At the DFT (PBE) level, a neutral Ir-site vacancy in iridium oxide (IrO2) (P4_2/mnm, #136) (24-atom cell) shows a density of states within about 0.4 eV of the Fermi energy of 0.538 states/eV per atom.
At the r2SCAN meta-GGA level, Ag substituting for Ru (site 3 of 3) in Ru5Pt (P-6m2, #187) (under +1.5% of biaxial strain in the (0001) plane, 1 in 20) shows a density of states within about 0.4 eV of the Fermi energy of 1.022 states/eV per atom.
At the r2SCAN meta-GGA level, Ni substituting for Si (next to 2 Mo, 5 Si and 3 W) in W2MoSi6 (C2/m, #12) (1 in 30) shows a density of states within about 0.4 eV of the Fermi energy of 0.258 states/eV per atom.
At the DFT (PBE) level, Sb substituting for Si (next to 4 Si) in Si3C (P-4m2) (3.33% Sb) shows a density of states within about 0.4 eV of the Fermi energy of 0.116 states/eV per atom.
According to DFT (PBEsol), a neutral Si-site vacancy (8-fold site) in TiTaSiGe (Pmm2, #25) (32-atom cell) has a density of states within about 0.4 eV of the Fermi energy of 0.581 states/eV per atom.
According to WC, niobium carbide (NbC) (Immm, #71) has a density of states within about 0.4 eV of the Fermi energy of 0.359 states/eV per atom.
At the DFT (PBEsol) level, Ba2Mg4Pb3Sb (P-4m2, #115) shows a density of states within about 0.4 eV of the Fermi energy of 0.231 states/eV per atom.
At the DFT (PBE) level, a neutral H interstitial in SrCaCu10 (P6/mmm) (36-atom cell) shows a density of states within about 0.4 eV of the Fermi energy of 0.387 states/eV per atom.
At the DFT-LDA level, IrAl3 (P6_3/mmc, #194) shows a density of states within about 0.4 eV of the Fermi energy of 0.230 states/eV per atom.
According to rSCAN, S substituting for B in Re7B3 (P6_3mc, #186) (16.7% S) has a density of states within about 0.4 eV of the Fermi energy of 0.539 states/eV per atom.
According to DFT-LDA, Zr2TiPdSi4 (Pm) has a density of states within about 0.4 eV of the Fermi energy of 0.461 states/eV per atom.
At the DFT (PBE) level, the neutral N interstitial in HgIn (R-3m, #166) (32-atom cell) (remark: doubtful) shows a density of states within about 0.4 eV of the Fermi energy of 0.398 states/eV per atom.
According to DFT (PBE), Ti3Co3Ge2Si (P-62m) has a density of states within about 0.4 eV of the Fermi energy of 0.779 states/eV per atom, a near-E_F spin polarization of 3.65 % and a largest on-site spin moment of 0.149 μB.
At the DFT-LDA level, Ga substituting for Al in RuAl (P4/mmm) (under +3% of biaxial strain in the (001) plane, 6.25% Ga) shows a density of states within about 0.4 eV of the Fermi energy of 0.755 states/eV per atom.
According to r2SCAN+rVV10, Ta2NbIr (Fm-3m, #225) has a density of states within about 0.4 eV of the Fermi energy of 0.437 states/eV per atom.
At the DFT (PBEsol) level, Ba2CuO3 (Immm, #71) shows a density of states within about 0.4 eV of the Fermi energy of 0.126 states/eV per atom.
At the DFT (PBEsol) level, Si substituting for As in Mg3Sb2As2P2 (Cmm2) (12.5% Si) shows a density of states within about 0.4 eV of the Fermi energy of 0.285 states/eV per atom.
At the GFN1-xTB (tight binding) level, P substituting for S (site 5 of 8) in NbWMo2S8 (P1, #1) (1 in 24) shows a density of states within about 0.4 eV of the Fermi energy of 0.445 states/eV per atom.
At the r2SCAN meta-GGA level, a neutral Sc vacancy in rock-salt ScAs (Fm-3m) (32-atom cell) shows a density of states within about 0.4 eV of the Fermi energy of 0.221 states/eV per atom.
At the DFT (PBE) level, WHfO4 (Pmn2_1, #31) shows a density of states within about 0.4 eV of the Fermi energy of 0.355 states/eV per atom.
According to DFT (PBEsol), Ca substituting for Sr in SrMg2 Laves phase (1 in 12) has a density of states within about 0.4 eV of the Fermi energy of 0.730 states/eV per atom.
At the r2SCAN meta-GGA level, TaMoN2 (P-3m1) shows a density of states within about 0.4 eV of the Fermi energy of 0.379 states/eV per atom.
According to DFT (PBEsol), B substituting for C in Ti2CrCN2 (P-3m1, #164) (1 in 4) has a density of states within about 0.4 eV of the Fermi energy of 0.358 states/eV per atom, a near-E_F spin polarization of 9.80 %, a total magnetic moment per cell of 9.361 μB and a largest on-site spin moment of 2.317 μB.
According to r2SCAN meta-GGA, SrCa3Si8 (C222, #21) (remark: doubtful) has a density of states within about 0.4 eV of the Fermi energy of 0.256 states/eV per atom.
At the optB86b-vdW level, Al7Mo (Pm-3) shows a density of states within about 0.4 eV of the Fermi energy of 0.301 states/eV per atom.
At the AM05 level, Hf3Nb2Al3 (P6_3/mcm, #193) shows a density of states within about 0.4 eV of the Fermi energy of 0.716 states/eV per atom.
At the DFT (PBEsol) level, SnCSi6 (R3m) shows a density of states within about 0.4 eV of the Fermi energy of 0.155 states/eV per atom.
At the DFT (PBE) level, Co23B6 (Fm-3m, #225) shows a density of states within about 0.4 eV of the Fermi energy of 1.088 states/eV per atom, a near-E_F spin polarization of -60.26 % and a largest on-site spin moment of 2.009 μB.
At the AM05 level, LiNiAl2 (Fm-3m, #225) shows a density of states within about 0.4 eV of the Fermi energy of 0.249 states/eV per atom.
According to AM05, Ag2Ni2Cd3Sn3 (Pm, #6) has a density of states within about 0.4 eV of the Fermi energy of 0.375 states/eV per atom.
According to DFT (PBE), As substituting for Si in SrSi2 (P-3m1) (1 in 18) has a density of states within about 0.4 eV of the Fermi energy of 0.262 states/eV per atom.
According to r2SCAN meta-GGA, a neutral C interstitial in W2CSi (P63/mmc) (32-atom cell) (remark: doubtful: the cells may differ in a second way, such as a distortion that only some of them made, so their differences needn't come from the stated change) has a density of states within about 0.4 eV of the Fermi energy of 0.458 states/eV per atom.